Within r2SCAN+rVV10, Sc5GeTe4 [I4/m] is found to have a ρ_calc of 5.50 g/cm^3, a ΔE vs. competing phases of 24 meV atom⁻¹, an E_coh of 4.81 eV per atom and an electronic DOS g(EF) of 0.61 per eV per atom.
Within r2SCAN+rVV10, Mo2WV2O12 [P21/c] is found to have a ρ_calc of 4.10 g/cm^3, a ΔE vs. competing phases of 62 meV atom⁻¹ and an E_coh of 6.11 eV per atom.
Within r²SCAN, SnMgCuLiS4 [Pc] is found to have a ρ_calc of 3.32 g/cm^3, a ΔE vs. competing phases of 16 meV atom⁻¹ and an E_coh of 3.75 eV per atom.
Within r²SCAN, Al4CO4 [I-4] is found to have a ρ_calc of 2.91 g/cm^3, a ΔE vs. competing phases of 73 meV atom⁻¹ and an E_coh of 6.14 eV per atom.
Within r2SCAN+rVV10, AlAuF8 [P-1] is found to have a ρ_calc of 5.01 g/cm^3, a ΔE vs. competing phases of 10 meV atom⁻¹ and an E_coh of 3.60 eV per atom.
Zr4Fe6AlSi [P-3m1] was studied in r²SCAN, where its ρ_calc equals 6.99 g/cm^3, its ΔE vs. competing phases equals -1 meV atom⁻¹, its E_coh equals 5.30 eV per atom and its electronic DOS g(EF) equals 0.48 per eV per atom.
Zn(N3)2 [P21/c] was studied in r2SCAN+rVV10, where its ρ_calc equals 2.66 g/cm^3, its ΔE vs. competing phases equals 405 meV atom⁻¹ and its E_coh equals 4.00 eV per atom.
Within r2SCAN+rVV10, Nb9Cs3Sb7 [P-6m2] (no spin) is found to have a ρ_calc of 6.58 g/cm^3, an E_coh of 4.72 eV per atom and an electronic DOS g(EF) of 0.65 per eV per atom.
Within revTPSS, TaWPt [P4/nmm] is found to have a ρ_calc of 19.13 g/cm^3 and an electronic DOS g(EF) of 0.91 per eV per atom.
Within r²SCAN, Nb2Ge [Pnma] is found to have a ρ_calc of 8.36 g/cm^3, a ΔE vs. competing phases of -16 meV atom⁻¹, an E_coh of 6.09 eV per atom and an electronic DOS g(EF) of 0.37 per eV per atom.
Sc2Ca2O5 [P-3m1] was studied in r2SCAN+rVV10, where its ρ_calc equals 3.71 g/cm^3, its ΔE vs. competing phases equals 141 meV atom⁻¹ and its E_coh equals 6.52 eV per atom.
Within GGA-PBEsol, cubic antiperovskite Ca3SiO is found to have a ρ_calc of 2.70 g/cm^3, a ΔE vs. competing phases of -30 meV atom⁻¹ and an electronic DOS g(EF) of 0.01 per eV per atom.
IrCu [P-3m1] was studied in r²SCAN, where its ρ_calc equals 16.19 g/cm^3, its ΔE vs. competing phases equals 40 meV atom⁻¹, its E_coh equals 5.45 eV per atom and its electronic DOS g(EF) equals 0.57 per eV per atom.
Within r2SCAN+rVV10, Mg5Ca3F16 [P2/c] is found to have a ρ_calc of 3.24 g/cm^3, a ΔE vs. competing phases of 18 meV atom⁻¹ and an E_coh of 5.26 eV per atom.
Within r2SCAN+rVV10, Sn3O4 [P21/c] is found to have a ρ_calc of 6.18 g/cm^3, a ΔE vs. competing phases of 25 meV atom⁻¹ and an E_coh of 4.76 eV per atom.
VCrMg2N4 [P2/m] was studied in r²SCAN, where its ρ_calc equals 4.71 g/cm^3, its ΔE vs. competing phases equals 38 meV atom⁻¹, its E_coh equals 4.89 eV per atom and its electronic DOS g(EF) equals 0.14 per eV per atom.
Within r²SCAN, W3HfSc8NaC9F6 [Cm] is found to have a ρ_calc of 6.19 g/cm^3, an E_coh of 6.59 eV per atom and an electronic DOS g(EF) of 0.175 per eV per atom.
Within r2SCAN+rVV10, Mg3Si4H4Br6 [P-3m1] is found to have a ρ_calc of 2.99 g/cm^3 and an E_coh of 3.41 eV per atom.
Within r²SCAN, Be2Ge2As3P [C2] is found to have a ρ_calc of 4.54 g/cm^3, a ΔE vs. competing phases of 3 meV atom⁻¹ and an E_coh of 3.68 eV per atom.
Within r²SCAN, Ru2Si3 [Pbcn] is found to have a ρ_calc of 6.93 g/cm^3, a ΔE vs. competing phases of -20 meV atom⁻¹ and an E_coh of 5.93 eV per atom. As measured, it has a density of 6.96 g/cm³ (orthorhombic Ru2Ge3 type, X-ray density).
Within r²SCAN, NiHf [Pnma] is found to have a ρ_calc of 12.32 g/cm^3, a ΔE vs. competing phases of 8 meV atom⁻¹, an E_coh of 6.00 eV per atom and an electronic DOS g(EF) of 0.75 per eV per atom.
Re2TaC2 [P63/mmc] was studied in r²SCAN, where its ρ_calc equals 16.71 g/cm^3, its ΔE vs. competing phases equals 158 meV atom⁻¹, its E_coh equals 7.83 eV per atom and its electronic DOS g(EF) equals 0.32 per eV per atom.
Within r²SCAN, ZrGe [P213] is found to have a ρ_calc of 6.92 g/cm^3, a ΔE vs. competing phases of 319 meV atom⁻¹, an E_coh of 5.34 eV per atom and an electronic DOS g(EF) of 0.76 per eV per atom.
Within HSE, KMn15Se15I [Cm] is found to have a ρ_calc of 4.15 g/cm^3 and a ΔE vs. competing phases of 72 meV atom⁻¹.
NaTa6W7Sb2 [P4/mmm] was studied in r²SCAN, where its ρ_calc equals 15.01 g/cm^3, its ΔE vs. competing phases equals 56 meV atom⁻¹, its E_coh equals 6.98 eV per atom and its electronic DOS g(EF) equals 0.38 per eV per atom.
ReMo2Ca2RbO12 [C2/c] was studied in r²SCAN, where its ρ_calc equals 4.69 g/cm^3, its ΔE vs. competing phases equals 29 meV atom⁻¹ and its E_coh equals 5.70 eV per atom.
VCuKRbSe4 [C2/c] was studied in r2SCAN+rVV10, where its ρ_calc equals 4.16 g/cm^3, its ΔE vs. competing phases equals 0 meV atom⁻¹ and its E_coh equals 3.76 eV per atom.
Sn8ZnSr7O24 [P4mm] (no spin) was studied in r2SCANh, where its ρ_calc equals 6.35 g/cm^3.
Within r²SCAN, WTl2O4 [P-3m1] is found to have a ρ_calc of 7.79 g/cm^3, a ΔE vs. competing phases of 10 meV atom⁻¹ and an E_coh of 5.11 eV per atom. In the lab, WTl2O4 (hexagonal) shows a density of 7.854 g/cm³.
Within r2SCAN+rVV10, CoAlO4H2 [Pm] is found to have a ρ_calc of 4.12 g/cm^3, a ΔE vs. competing phases of 15 meV atom⁻¹ and an E_coh of 5.00 eV per atom.
SrLaMgTaO6 [Pc] was studied in r²SCAN, where its ρ_calc equals 6.90 g/cm^3, its ΔE vs. competing phases equals -10 meV atom⁻¹ and its E_coh equals 6.65 eV per atom.
Within r2SCAN+U, Li2Ni2S3O12 [Cc] is found to have a ρ_calc of 3.27 g/cm^3.